Calculated properties

[PBEsol + defect scattering theory] orthorhombic RhSi (rhodium silicide) (Pnma) (remark: not checked against measurements; this defect holds the excess only below a site fraction of about 1e-10 at 400 °C; only the initial slope, as a whole at.% may add far less): dilute-limit residual resistivity increase per at.% of excess Rh, off-stoichiometry accommodated by vacancies on the Si sublattice = 574 μΩ cm